Simulation summary

Within PBEsol, the (101) surface of IrAuSn4 (space group P4/mmm) (3.8 Å film) is found to have an electron work function of 4.24 eV.

The (001) facet of lead dioxide (PbO2) (space group Pnnm, No. 58) (t_film = 8.5 Å) was studied in LDA, where its electron work function equals 6.80 eV.

Within mTASK, the (100) surface of Y3Rh (space group Pnma) (10.6 Å film) is found to have an electron work function of 2.59 eV.

Within r²SCAN+SOC, the (110) surface of La2AgCu (space group P4/mmm) (5.2 Å film) is found to have an electron work function of 2.74 eV.